Computed values

| formula | system | method | remark | bond length Mo-H [Å] | shortest bond length Mo-Mo [Å] | longest bond length Mo-Mo [Å] |
|---|---|---|---|---|---|---|
| adsorbate-free Mo (110) facet | surface Mo atom (bonded to H and 10 Mo; level with the adsorbate-free surface's top heavy atom; one of 2 alike) beside reacted SiH2(NHtBu)2 (split into C8H21N2Si (on Mo) and H (on Mo)), surface concentration Γ = 0.65 nm⁻² | r2SCAN+rVV10 | other products may be lower | 1.94 | 2.66 | 3.16 |